Crystal & Symmetry & Case & Functional & Remark & Al 2p XPS chemical shift vs. Al on the Hf site (q = -1) [eV] \\
\hline
HfZrO4 & Pc & Al on Hf's site next to Ga on Hf's site, polar orthorhombic phase, Hf and Zr in alternate (001) planes, charge -2, atom: Al with 6 O at 1.86 to 2.16 Å, part of the defect & PBEsol ΔSCF on r2SCAN geometries & such values missed their lab check, which had only other elements & -0.49 \\